Calculated properties

1. a free-standing (001) film of 4 cation layers cut from polar orthorhombic (Pca21) HfO2, polar axis c, with 1 × (F⁻ added on the positive face and O replaced by F on the negative face) per 26 Å² cell: one-shot HSE06 on r²SCAN+rVV10 orbitals and geometries (remark: not checked against measurements; the k-mesh can miss a band edge) ionisation energy of the positively polarised face 7.12 eV, ionisation energy at the polarisation's negative face 8.20 eV, Eea (positively polarised face) 2.01 eV, electron affinity of the negative polar surface 3.09 eV, calculated VBM–CBM gap (counting any surface states) 5.11 eV
2. freestanding (101)-oriented tetragonal ZrO2 (P42/nmc) thin film with a thickness of 8 cation layers, indexed on a 3.6 × 3.6 × 5.2 Å cell, with 4 H2O taken up on each face per 45 Å² cell: one-shot HSE06 on r²SCAN+rVV10 orbitals and geometries (remark: not checked against measurements; sensitive to the arrangement of H; the k-mesh can miss a band edge) energy from the valence band maximum to the vacuum level (average of both surfaces) 6.62 eV, electron affinity averaged over both surfaces 0.94 eV, calculated VBM–CBM gap (counting any surface states) 5.68 eV
3. freestanding (010)-oriented nonpolar Pbcn Hf0.5Zr0.5O2 thin film with a thickness of 8 cation layers, indexed on a 4.9 × 5.7 × 5.2 Å cell, Hf and Zr in alternate planes, bare: r²SCAN+rVV10 (remark: the same calculation in HSE06 missed its lab check; the k-mesh can miss a band edge) depth of the bulk valence band maximum below the higher of the two surface vacuum levels 8.09 eV, bulk-referenced IP of the surface with the lower vacuum energy 7.61 eV
4. a free-standing (100) film of 5 cation layers cut from body-centred tetragonal (P42/mnm) ZnO, indexed on a 5.5 × 5.5 × 3.3 Å cell, bare: r²SCAN+rVV10 (remark: the same calculation in HSE06 missed its lab check; the k-mesh can miss a band edge) ionisation energy from the bulk band edge (mean of both faces) 6.06 eV
5. freestanding rutile-type TiO2 (P42/mnm) nanosheet with (101) faces and a thickness of 6 cation layers, 2×1 cell, with 1 NH3 taken up on each face per 50 Å² cell: one-shot HSE06 on r²SCAN+rVV10 orbitals and geometries (remark: not checked against measurements; sensitive to the arrangement of H; the k-mesh can miss a band edge) energy from the valence band maximum to the vacuum level (average of both surfaces) 6.40 eV
6. free-standing (01-11) film of 3 cation layers cut from hexagonal (P-3m1) La2O3, indexed on a 3.9 × 3.9 × 6.1 Å cell, bare: r²SCAN+rVV10 (remark: not checked against measurements; the k-mesh can miss a band edge) energy from the valence band maximum to the vacuum level (average of both surfaces) 5.01 eV, electron affinity averaged over both surfaces 1.23 eV, calculated VBM–CBM gap (counting any surface states) 3.79 eV
7. free-standing GeO2(100) (α-PbO2-type parent phase, Pbcn, No. 60, thickness of 6 cation layers), indexed on a 4.3 × 5.3 × 4.8 Å cell, bare: one-shot HSE06 on r²SCAN+rVV10 orbitals and geometries (remark: this method missed its lab check; the k-mesh can miss a band edge) ionisation energy from the bulk band edge (mean of both faces) 10.11 eV
8. freestanding corundum-type Al2O3 (α phase, R-3c) nanosheet with (01-12) faces and a thickness of 7 cation layers, indexed on a 4.8 × 4.8 × 13.0 Å cell, bare: one-shot HSE06 on r²SCAN+rVV10 orbitals and geometries (remark: this method missed its lab check; the k-mesh can miss a band edge) depth of the bulk valence band maximum below the higher of the two surface vacuum levels 10.00 eV, bulk-referenced IP of the surface with the lower vacuum energy 8.12 eV
9. free-standing (0001) film of 8 cation layers cut from layered hexagonal (P63/mmc) GaN, indexed on a 3.3 × 3.3 × 4.7 Å cell, bare: one-shot HSE06 on r²SCAN+rVV10 orbitals and geometries (remark: this method missed its lab check; the k-mesh can miss a band edge) ionisation energy from the bulk band edge (mean of both faces) 5.46 eV